Simulation summary

Crystal & Space group & Method & Remark & Result \\
\hline
MnCu2Be & P4/mmm, no. 123 & r2SCAN & - & max. atomic moment 3.84 μB; Js 0.00 T; absolute spin polarisation at the Fermi level 0.0 %; magnetic energy difference ΔE = E_other − EFM (lowest-energy other order) -125 meV per magnetic atom \\
TiPt5P & P4/mmm & r2SCAN & the magnetic order is undecided & max. atomic moment 0.28 μB; Js 0.00 T; absolute spin polarisation at the Fermi level 0.0 %; magnetic energy difference ΔE = E_other − EFM (lowest-energy other order) -3 meV per magnetic atom \\
GdOCl & R-3m, no. 166 & r²SCAN+rVV10 & - & max. atomic moment 6.86 μB; Js 0.00 T; magnetic energy difference ΔE = E_other − EFM (lowest-energy other order) -4 meV per magnetic atom \\
LaTe & Pm-3m & PBE & - & max. atomic moment 0.25 μB; Js 0.09 T; absolute spin polarisation at the Fermi level 9 %; magnetic energy difference ΔE = E_other − EFM (lowest-energy other order) 15 meV per magnetic atom \\